DFT (LDA) predicts that HfO2 + 12.5 at.% La (cation basis), orthorhombic Pbca, antipolar, with 3.12% of O sites empty to balance the dopant charge (epitaxially strained to the (111) plane of the polar phase at +2% biaxial strain, in its own lowest-energy orientation, single Hf28La4O62 SQS) (remark: not checked against measurements) has an excess energy over the monoclinic thin film of -23.3 meV per formula unit.
HSE06 on r²SCAN+rVV10 geometries gives antipolar orthorhombic (Pbca) ZrO2 with Sr on 6.25% of the cation sites and compensating vacancies on 3.12% of the O sites (clamped to the polar phase's (111) plane at +2% biaxial strain, in its own lowest orientation, one quasi-random Zr30Sr2O62 cell) (remark: not checked against measurements) an excess energy over the monoclinic thin film of -16.9 meV per formula unit.
DFT-PBEsol predicts that P42/nmc-phase ZrO2 whose cation sites are 12.5% Gd and whose O sites are 3.12% vacant, the vacancies compensating the dopant (epitaxially strained to the (001) plane of the polar phase at -2% biaxial strain, in its own lowest-energy orientation, single Zr28Gd4O62 SQS) (remark: the same calculation in r2SCAN+rVV10 missed its lab check) has an excess energy over the monoclinic thin film of -34.6 meV per formula unit.
r²SCAN+rVV10 predicts that antipolar orthorhombic (Pbca) Hf0.5Zr0.5O2 with Al on 12.5% of the cation sites and compensating vacancies on 3.12% of the O sites (clamped to the polar phase's (111) plane at +2% biaxial strain, in its own lowest orientation, one quasi-random Hf14Zr14Al4O62 cell) (remark: not checked against measurements) has an excess energy over the monoclinic thin film of 38.7 meV per formula unit.
HSE06 on r²SCAN+rVV10 geometries predicts that P42/nmc-phase ZrO2 whose cation sites are 12.5% Al and whose O sites are 3.12% vacant, the vacancies compensating the dopant (epitaxially strained to the (001) plane of the polar phase at +2% biaxial strain, in its own lowest-energy orientation, single Zr28Al4O62 SQS) (remark: the same calculation in r2SCAN+rVV10 missed its lab check; the tetragonal cell is distorted, and is tetragonal only on average) has an excess energy over the monoclinic thin film of 48.7 meV per formula unit.